DFT results

HSE06 run on ZrCu2Sn2 in I4/mmm finished: elastic stiffness constant C33 = 134.3 GPa, elastic stiffness constant C44 = 12.44 GPa, VRH Poisson's ratio = 0.447
PET-OMat-S (machine-learned potential) run on BaIr2BAs in I4mm (remark: without LO-TO splitting) finished: highest optical phonon frequency at Γ = 499 cm⁻¹
optB88-vdW run on InGeSb2 in R-3m finished: lowest zone-centre optic mode frequency (negative when imaginary) = 74.09 cm⁻¹
PBEsol run on PdPt in R-3m finished: density ρ = 16.95 g/cm³, mean nearest-neighbour distance = 2.741 angstrom, length of lattice vector a = 2.751 angstrom, length of lattice vector c = 27.04 angstrom, average nearest-neighbor distance at the 12-coordinate Pd site = 2.747 angstrom
revTPSS run on In3BP4 in P-4m2 finished: atomic volume = 21.8 Å³ per atom
HSE06 run on In4Bi in P-3m1 finished: DOS within ~0.2 eV of EF = 0.377 states/eV per atom
HSE06 run on ordered Ge0.375Si0.625 in R3m, uniaxially strained by +1.6% along [0001] finished: mean lateral strain ε_lat = -0.245 %
PET-OMat-S (machine-learned potential) run on CoPdAg2In in P3m1 finished: Voigt–Reuss–Hill shear modulus = 18.55 GPa, modulus of elasticity (Hill average) = 52.00 GPa, elastic stiffness constant C11 = 116.6 GPa, elastic stiffness constant C12 = 87.54 GPa, elastic stiffness constant C13 = 60.71 GPa, elastic stiffness constant C33 = 141.4 GPa